Calculated properties

Calculations on MoS₃ [P6₃, hexagonal] with PET-MAD-S 1.6 (machine-learned potential) yield a lowest optical phonon frequency at Γ (imaginary shown as negative) of 57.19 cm-1.
Calculations on ZrHfS₃Se [Pm, monoclinic] (+2% uniaxial strain along [001]) with HSE06+D3 yield a lowest optical phonon frequency at Γ (imaginary shown as negative) of 61.38 cm-1.